Calculations on the transition state for the protolysis reaction AlH(CH3)2 + HN(CH3)2 → Al(N(CH3)2)(CH3)2 + H2 in the gas phase (on the singlet surface) with ωB97X-D3(BJ) yield a length of the Al-H bond being cleaved of 1.87 Å, a Mayer bond order (MBO) of the Al–H bond being broken of 0.43, a length of the H-N bond being cleaved of 1.43 Å, a Mayer bond order (MBO) of the H–N bond being broken of 0.25, a length of the developing aluminum–nitrogen bond of 1.91 Å and a Mayer bond order of the forming Al-N bond of 0.70.